Simulation summary

Within r2SCAN+rVV10, the (0 0 1) surface plane of TiP$_{2}$O$_{7}$ in Pc, #7 is found to have a γ$_{surf}$ of 0.82 J/m^2.

Within r2SCAN, the (1 2 1) surface plane of Cr$_{2}$C in Pbcn, #60 is found to have a γ$_{surf}$ of 2.45 J/m^2.